First-principles data

NaSr2AsO (P4/mmm) by DFT (PBEsol) => volume per atom 22.2 Å3/atom
intermetallic BaCa$_{2}$Zn (P4/mmm) by r2SCAN meta-GGA => calculated density 3.129 g/cm3, avg. NN distance r$_{NN}$ 3.360 Å, a-axis length 3.807 Å, c-axis lattice parameter 10.36 Å, avg. NN distance at the Zn site (8 neighbors) 3.211 Å
Ac$_{2}$SeSBr$_{2}$ (P$\bar{4}$m2), +1.5% (001) biaxial strain by r2SCAN meta-GGA => static dielectric constant 14.0
ordered Cd$_{0.25}$Zn$_{0.75}$Se$_{0.5}$Te$_{0.5}$ (Pm), -3.6% (010) biaxial strain by DD-r2SCANH => calculated E$_{g}$^dir 1.774 eV
yttrium cobalt ruthenium phosphide (Y$_{2}$CoRu$_{3}$P$_{4}$) (C222), +1% (001) biaxial strain by r2SCAN meta-GGA (remark: without LO-TO splitting) => highest-frequency Γ mode without LO–TO splitting 413 cm-1
FrHO (Cmc2$_{1}$) by DFT (PBEsol) => static dielectric constant 13.6
ZrSi$_{2}$C$_{3}$ (Imm2), -1.2% (100) biaxial strain by B3LYP => calculated E$_{g}$ 1.63 eV
silver manganese indium sulfide (AgMnInS$_{3}$) (P1), -1% (001) biaxial strain by r2SCAN meta-GGA => ω$_{max}$(Γ) of the simulation cell 342.6 cm-1, largest on-site spin moment 4.274 μB, strain energy 1.187 meV atom⁻¹, average in-plane stress (σ$_{xx}$ + σ$_{yy}$)/2 (tensile > 0) -0.802 GPa
intermetallic VW (Fd$\bar{3}$m), at the lattice parameters of TaW by r2SCAN meta-GGA => DOS near E$_{F}$ (about ±0.2 eV) 1.154 states/eV per atom, mean Fermi speed 4.140 10⁵ m/s
BaSbO$_{3}$ (C2/m) by r2SCAN meta-GGA (remark: doubtful) => effective mass of electrons 0.28 m0
Ruddlesden–Popper Sr$_{3}$Ti$_{2}$O$_{7}$ (I4/mmm) by DFT (PBEsol) => formation enthalpy -3.20 eV per atom
silver gold sulfide (AgAuS$_{2}$) (C2/m) by DFT-LDA => volume per atom 18.8 Å3/atom